At the r2SCAN + harmonic transition-state theory level, regular hafnium-oxygen bond near the interface of amorphous HfO₂ on amorphous SiO₂ (2.1 Å into the amorphous HfO2 from interface 1, total charge 0, reaction: Hf-O + HF → Hf-F + H-O) (remark: one path at one site in one model; only H's modes are counted, with one too many at the saddle; no tunnelling; not checked against measurements) shows a kinetic isotope effect on the forward rate, hydrogen over deuterium (at 125 °C) of 0.9 and a kinetic isotope effect on the forward rate, hydrogen over deuterium (at 400 °C) of 0.9.
At the r2SCAN + harmonic transition-state theory level, the •Si≡N3 defect near the interface of Si₃N₄ on polar-face Al₀.₂₅Ga₀.₇₅N (5.1 Å into the amorphous Si3N4 from interface 2, the N face, (000-1), of Al0.25Ga0.75N against Si3N4, total charge 0, reaction: Si-H + HF → Si-F + H2) (remark: one path at one site in one model; only H's modes are counted; no tunnelling; not checked against measurements) shows a kinetic isotope effect on the forward rate, hydrogen over deuterium (at 125 °C) of 2.9, a kinetic isotope effect on the forward rate, hydrogen over deuterium (at 400 °C) of 2.0, a kinetic isotope effect on the reverse rate, hydrogen over deuterium (at 125 °C) of 2.7 and a kinetic isotope effect on the reverse rate, hydrogen over deuterium (at 400 °C) of 2.2.